Computed values

We ran r2SCAN+D3(BJ) on ordered NbTe0.5Se2.5 in Pm and found that its electronic density of states near the Fermi level (within about 0.4 eV) is 0.336 states/eV per atom.